Computed values

According to DFT-PBE, monoclinic Ta3Nb4VC2N6 [Cm] (remark: doubtful: it includes the strain energy of another functional's geometry) has an energy of mixing ΔE_mix (reference states: Ta3Nb4VN8 and Ta3Nb4VC8, both in space group Cm) of -28.31 meV atom⁻¹.